PBEsol with independent particles and HSE06's gap predicts that K4MgMoN4 (I222, No. 23) (gap: HSE06, wavelength: 589, thickness: 500) has a spread of the onset of absorption between polarisations of 0.61 eV, an absorption coefficient at 589 nm of 0.00 per μm, a limiting solar efficiency of a film 500 nm thick of 2.5 %, an electronic permittivity by independent particles of 4.50 and a Abbe number of 14.1. DFT (r2SCAN) gives LiBO2 (I-42d) a strongest infrared line between 770 and 1250 cm⁻¹ of 855 cm⁻¹, a share of the strongest infrared line between 770 and 1250 cm⁻¹ in the strength of all of 29 %, a strength of the strongest infrared line between 770 and 1250 cm⁻¹ of 993 km/mol per formula unit and a strength per volume of all the infrared lines between 770 and 1250 cm⁻¹ of 84.02 km/mol per Å³.